zinc-blende SiGe [F-43m], Pd on Si's site, an ordered alloy, charge +1, spin 1/2, about C3v symmetry, nucleus: Si with 4 Ge at 2.40 Å, 5.99 Å from the atom with the most spin, mean of 3 alike | PBEsol on HSE06 geometries (remark: sensitive to the k-mesh) | net spin on the atom (in its Voronoi cell): 0.015 electrons